Computed values

At the r2SCAN+rVV10 level, glassy silicon germanium tungsten titanium oxide (Ge/(Si+Ge+W+Ti) = 0.28, W/(Si+Ge+W+Ti) = 0.24, Ti/(Si+Ge+W+Ti) = 0.08) (remark: a learned potential made the glass) shows a harmonic specific heat at 500 K of 0.580 J g⁻¹ K⁻¹ and a harmonic specific heat at 600 K of 0.611 J g⁻¹ K⁻¹.